Computed values

When wurtzite AlAs (P63mc) (+2% uniaxial strain along [0001], other dimensions held) is calculated with GW (G₀W₀@PBE), the calculated smallest valence-to-conduction band gap at the same k-point is 2.405 eV. Experimentally, unstrained AlAs (cubic, F-43m) has a smallest direct gap of 2.95 eV.

When ordered Sr0.5Ca0.5N2 (C2) (at 2 GPa) is calculated with HSE06, the calculated electronic band gap is 0.00 eV.

We ran PET-OMAD-S (machine-learned potential) on Sn2InCu12 (I4/m) and found that its average volume per atom is 13.3 A^3/atom.

When cinnabar CdTe (P3121) is calculated with B3PW91 (remark: doubtful), the calculated electronic band gap is 1.25 eV. In experiments on CdTe (F-43m), the band gap is 1.45 eV (298 K).

When PdGe4 (P3_121) is calculated with PET-OMat-S (machine-learned potential), the incompressibility is 77 GPa.

When Al2CuPt3 (P3m1) is calculated with LDA, the average DOS within approximately ±0.2 eV of the Fermi level is 0.433 states/eV per atom.

When Bi2TeO6 (Cmce) (-1% biaxial strain in the (100) plane) is calculated with PBEsol, the average volume per atom is 13.2 A^3/atom.

We ran PBEsol on Zn2RbBr5 (C2) (remark: doubtful) and found that its harmonic average of the effective mass of holes over crystal directions is 1.259 mₑ.